Compound & System & Theory & Remark & Quadrupole coupling C_Q of ⁶⁷Zn [MHz] \\
\hline
amorphous InGaZnO4 (cooled at 270 K/ps) & Zn atom (bonded to 4 O; 2.42 Å from the defect) at interstitial H (charge -1; as H on metal; nearest metals Zn at 1.7 Å, Zn at 1.7 Å, Zn at 2.4 Å, Zn at 2.5 Å and Zn at 3.0 Å) & LAK on r2SCAN geometries & such values missed their lab check; a learned potential made the glass; usually not the lowest form at this charge & 30.9 \\